First-principles data

Compound & Space group & Functional & Formation energy [eV/atom] \\
\hline
orthorhombic In$_{4}$O$_{9}$Sb$_{2}$ & Pbam, No. 55 & DFT-r2SCAN & -1.63 \\